Ca4ZnO5 (I4)
functional: DFT (r2SCAN)
mean electron effective mass: 0.43 electron masses

Al4Se3Po2 (C2/m)
functional: HSE12s
volume: 23.4 Å³ per atom

ZnMoN<sub>2</sub> (P6<sub>3</sub>/mmc, no. 194), +1.5% (10-10) biaxial strain, out-of-plane dimension fixed
functional: DFT (PBEsol)
energy relative to the unstrained cell: 8.272 meV/atom
mean in-plane stress, positive in tension: 8.778 GPa

Ba2AgSbO6 (I4/m)
functional: DFT (PBEsol)
lowest optical phonon at the zone centre (negative if imaginary): 95.44 cm⁻¹

Ba<sub>2</sub>Zn<sub>3</sub>Ag (R-3m, no. 166)
functional: hybrid DFT (HSE06)
density of states within about 0.2 eV of the Fermi level: 0.735 states/eV per atom

BaPtAlSn<sub>2</sub> (Imm2, no. 44)
functional: DFT (r2SCAN)
lowest optical phonon at the zone centre (negative if imaginary): 33.85 cm⁻¹

AgTlS (Pnma)
functional: DFT (r2SCAN)
remark: without LO-TO splitting
highest zone-center phonon frequency: 266 cm⁻¹

LaPd<sub>3</sub>Au<sub>2</sub> (P6/mmm, no. 191)
functional: WC
remark: doubtful: it includes the strain energy of another functional's geometry
formation energy: -0.58 eV per atom